Computed values

| formula | symmetry | system | method | result |
|---|---|---|---|---|
| tetragonal Hf3TiCN3 | P4mm, #99 | substitutional Nb impurity at the Hf site (next to 4 C and 2 N), 8.33% Nb substitution | DFT-PBE | lattice constant a 3.186 Å; lattice constant c 8.985 Å; mean distance from the doped site to its 6 nearest neighbours 2.255 Å; change in volume per atom -0.596 % |
| tetragonal Na2HgO2 | I4/mmm, #139 | (100) slab, 5.2 Å slab | MACE-MPA-0 (machine-learned potential) | surface energy 0.6 J/m2 |